Computed values

Crystal & Space group & Case & Theory & Remark & Result & measured \\
\hline
(001) orthorhombic ThPd surface & Pnma, orthorhombic & 5.8 Å film & r²SCAN & - & DOS within ~0.2 eV of E$_{F}$ 1.373 states/eV per atom & - \\
monoclinic Si$_{4}$GeCSn$_{2}$ & Cm, monoclinic & - & PET-OMAD-S (machine-learned potential) & - & G$_{VRH}$ 42.96 GPa; Young's modulus E in the Hill approximation 109.4 GPa; highest Γ-point phonon frequency of the simulation cell 654.9 cm-1; mixing enthalpy with respect to Cm Si$_{2}$GeSn and Cm Si$_{2}$CSn 3.473 meV per atom; Poisson's ratio ν$_{H}$ in the Hill approximation 0.273; longitudinal sound velocity v$_{l}$ (polycrystalline) 5.610 km/s & - \\
(11$\bar{2}$0) rhombohedral ordered Cd$_{0.5}$Hg$_{0.5}$Te surface & R3m, rhombohedral & 9.2 Å film & GGA-PBE & - & calculated energy band gap 0.97 eV & - \\
GaAl2 & C2/m & (001) surface, 14.1 Å film & GGA-PBE & - & specific surface energy 0.66 J m⁻² & - \\
monoclinic In$_{6}$PNAs$_{2}$Sb$_{2}$ & Cm, monoclinic & - & r²SCAN & - & mixing enthalpy with respect to Cm In$_{3}$PAsSb and Cm In$_{3}$NAsSb 1.982 meV per atom & - \\
orthorhombic MgZnSn$_{4}$O$_{10}$ & Amm2, orthorhombic & Sn-site Ga (Ga$_{Sn}$) (site 1 of 2), 1 in 12 & r²SCAN & - & calculated largest energy gap near the Fermi level 1.716 eV; calculated gap between the highest occupied and lowest unoccupied levels 0.000 eV & - \\
rhombohedral BiSbTe$_{3}$ & R$\bar{3}$m, rhombohedral & 2D slab, 1 layer & r2SCAN+D4 & - & energy of cleavage 0.26 J m⁻² & - \\
orthorhombic Mg$_{6}$SiGe$_{2}$ & Immm, orthorhombic & Ge-site Sb (Sb$_{Ge}$), 12.5% Sb & GGA-PBEsol & - & calculated gap between the highest occupied and lowest unoccupied levels 0.000 eV & - \\
hexagonal KMgAs & P6$_{3}$mc, hexagonal & - & revPBE+D3 & - & calculated smallest valence-to-conduction band gap at the same k-point 0.565 eV & - \\
(110) half-Heusler ScPdSb surface & - & 8.9 Å film & GGA-PBEsol & - & average nearest-neighbour interatomic distance 2.646 Å; slab thickness between the outermost nuclei 6.937 Å; min. internuclear distance 2.560 Å & - \\
cubic RbKNiF$_{6}$ & F$\bar{4}$3m, cubic & - & GGA-PBEsol & - & highest Γ-point phonon frequency of the simulation cell 635.5 cm-1; mixing enthalpy with respect to Fm$\bar{3}$m K$_{2}$NiF$_{6}$ and Fm$\bar{3}$m Rb$_{2}$NiF$_{6}$ 3.466 meV per atom; G$_{VRH}$ 10.29 GPa; Young's modulus E in the Hill approximation 26.61 GPa & - \\
hexagonal BaAgBi & P6$_{3}$/mmc, hexagonal & neutral Ba-site vacancy (V$_{Ba}$), 24-atom cell & WC & - & calculated gap between the highest occupied and lowest unoccupied levels 0.000 eV & - \\
WMoSe4 & P-6m2 & neutral Se-on-W antisite, 24-atom cell, from the pure elements & vdW-DF-C09 & doubtful: it includes the strain energy of another functional's geometry & formation energy 5.03 eV & - \\
wurtzite AlN & P63mc & (11-20) surface, 6.3 Å film & GGA-PBEsol & - & IP 5.90 eV & AlN (P63mc): ionisation energy 9.5 eV (air-exposed epitaxial film, unchanged after sputter and anneal, synchrotron ARUPS) \\
AgCuSn & - & slab cut parallel to the (001) plane, about 13 Å thick, with Sb for the outermost Sn & GGA-PBEsol & - & DOS within ~0.2 eV of E$_{F}$ 0.371 states/eV per atom & - \\
orthorhombic scandium tantalate (ScTaO$_{4}$) & Cmmm, orthorhombic & Ta-site Hf (Hf$_{Ta}$), under -3% of biaxial strain in the (100) plane ({110} on the underlying tetragonal axes), 1 in 4 & GGA-PBE & doubtful: it includes the strain energy of another functional's geometry & substitution energy 0.79 eV & - \\
(110) cubic VRuSi surface & F$\bar{4}$3m, cubic & 10.0 Å film & GGA-PBE & - & DOS within ~0.2 eV of E$_{F}$ 1.080 states/eV per atom & - \\
monoclinic HfZr$_{2}$TiSi$_{8}$ & Cm, monoclinic & neutral Ti on the Si site (Ti$_{Si}$) (site 3 of 6), 24-atom cell, from the pure elements & PET-OMAD-S (machine-learned potential) & - & formation energy 1.15 eV & - \\
(010) orthorhombic ordered Cd$_{0.5}$Zn$_{0.5}$F$_{2}$ surface & Cmmm, orthorhombic & 14.0 Å film & RPBE & - & electron affinity (EA) 5.00 eV & - \\
MgZnO2 & Cm & Fe substituting for Zn (site 2 of 4), 12.5% Fe & GGA-PBE & doubtful: the moment doesn't fit the electron count, so bands are partly filled on this k-mesh & calculated largest energy gap near the Fermi level 0.943 eV; calculated gap between the highest occupied and lowest unoccupied levels 0.000 eV & Mg0.5Zn0.5O (alloy): band gap 4.5 eV (film) \\
(11$\bar{2}$0) CuPt-type In$_{0.5}$Al$_{0.5}$P surface & - & 8.1 Å film & GGA-PBE & - & specific surface energy 0.66 J m⁻² & - \\
trigonal ordered HgSe$_{0.75}$Te$_{0.25}$ & P3m1, trigonal & Hg-site Bi (Bi$_{Hg}$) (site 1 of 4), 1 in 16 & r2SCAN+D3(BJ) & doubtful: it includes the strain energy of another functional's geometry & substitution energy 0.83 eV & - \\
rhombohedral cadmium chloride (CdCl$_{2}$) & R$\bar{3}$m, rhombohedral & 2D slab, 3 layers & r2SCAN+D3(BJ) & - & electron affinity (EA) 4.08 eV & - \\
molybdenum disulphide (MoS$_{2}$) & - & S-site Br (Br$_{S}$) in a sheet, 1 in 24 & MACE-MPA-0 (machine-learned potential) & - & substitution energy 0.65 eV & - \\
Al4P3As & Amm2 & - & GFN1-xTB (tight binding) & - & cell volume per atom 21.4 Å3/atom & - \\
rhombohedral ordered Hf$_{0.75}$Ti$_{0.25}$N & R$\bar{3}$m, rhombohedral & N-site C (C$_{N}$) (next to 6 Hf), 6.25% C & optB88-vdW & - & DOS within ~0.4 eV of E$_{F}$ 0.327 states/eV per atom & - \\
SbVTe$_{2}$Se$_{2}$ & - & 2D slab & HSE & - & maximum spin magnetic moment on a single atom 1.721 μB & - \\
HfZrTi2N4 & P2/m & Na substituting for Hf, 1 in 4 & GGA-PBE & - & lattice parameter along the a axis 5.395 Å; cell length b 3.128 Å; unit cell dimension c 5.412 Å; avg. dopant–NN distance (6 neighbors) 2.304 Å; ΔV/V (per-atom volumes) -0.298 % & - \\
orthorhombic WNbO$_{4}$ & Cmmm, orthorhombic & - & r²SCAN & - & DOS within ~0.2 eV of E$_{F}$ 0.478 states/eV per atom & - \\
trigonal ordered Sn$_{0.0625}$Ge$_{0.9375}$ & P3m1, trigonal & neutral Ge-site vacancy (V$_{Ge}$) (site 1 of 15), 48-atom cell & r²SCAN & - & average outward displacement of the defect's nearest neighbors -0.346 Å; largest atomic shift in the host crystal 0.367 Å & - \\
tetragonal Sn$_{3}$PbO$_{4}$ & I4mm, tetragonal & - & PBE+D3(BJ) & - & cell volume per atom 18.2 Å3/atom & - \\
rhombohedral HfTiC & R3m, rhombohedral & - & GGA-PBEsol & - & lattice parameter along the a axis 3.165 Å; unit cell dimension c 14.90 Å; density 9.187 g/cc; average nearest-neighbour interatomic distance 2.156 Å; min. internuclear distance 2.108 Å & - \\